r2SCAN+rVV10 gives C7H4N2O2 [P2_12_12_1, No. 19] a heat of formation of 0.09 eV per atom.

r2SCAN+rVV10 gives RuPbAg2Cl8 [P-1, No. 2] a heat of formation of -0.89 eV per atom.

r2SCAN+rVV10 shifted to the HSE06 gap gives C6H6Br2Cl2CuN4 [P2_1/c, No. 14] a long-wavelength limit of the optical refractive index n_∞ of 1.78, an electronic part of the relative permittivity (ε_el) of 3.18, a refractive index n (λ = 589 nm) of 1.82, a Δn(λ → ∞) of 0.289, a birefringence Δn at 589 nm of 0.306 and an Abbe number of 31.

r2SCAN+rVV10 predicts that hexagonal P4O10 has a number of electrons in occupied 3p states per P atom of 1.2, a phosphorus 3p band centre (filled states only, valence band top at zero) of -5.53 eV, a number of electrons in occupied 2p states per O atom of 4.9 and an oxygen 2p band centre (filled states only, valence band top at zero) of -2.64 eV.

r2SCAN predicts that Ba(ClO4)2·3H2O [P6_3/m, No. 176] has an ab-plane effective electron mass of 0.60 mₑ and an electron m* (∥ c) of 0.49 mₑ.

r2SCAN gives VMo5B4 [P4/m] a density of states at the Fermi energy of 0.44 per eV per atom.

r2SCAN+rVV10 shifted to the HSE06 gap predicts that Lu2NCl3 [C2/m] has a n (λ = 589 nm, E at 25° to a) of 2.03, a refractive index for 589 nm light polarised parallel to the b-axis of 2.07 and a refractive index (589 nm, 55° from c) of 2.09.

r2SCAN+rVV10 predicts that C5H5CoN5O3 [P-1] has an average spin moment per Co atom including induced moments of 3 μ_B.

r2SCAN+rVV10 predicts that MnTi5S10 [P-3m1] has a C11 of 144 GPa, a C12 of 27.4 GPa, a C13 of 13.3 GPa, a C33 of 52.5 GPa, a C44 of 16.4 GPa and a C14 of 3.5 GPa.

r2SCAN+rVV10 predicts that the Mössbauer signal from 121Sb nuclei in ZnFrSbTe3 [Cmcm, No. 63] has a Sb IS vs. InSb of -6.55 mm/s, an eQV_zz(Sb) of -1.09 mm/s, an EFG V_zz (Sb) of 2.49 ×10²¹ V/m² and a (V_xx − V_yy)/V_zz at the Sb site of 0.11.

r2SCAN+rVV10 gives SnZn2CuSe4 [I-42m, No. 121] a modulus of rigidity of 11.2 GPa, a Young modulus of 31.5 GPa, a Poisson's ratio of 0.41, a volumetric mass density of 5.41 g cm⁻³, a bulk modulus of 60.0 GPa and a universal anisotropic index of 0.08.

r2SCAN+U gives MnBa2F6 [P-3m1, No. 164] a dE_g/dP of 40.8 meV/GPa, a calculated band gap volume deformation potential of -3.06 eV, a calculated a_V (lowest direct gap) of -3.07 eV, a log-log slope of magnetic moment versus volume of 0.00 and a bulk modulus of 75.0 GPa.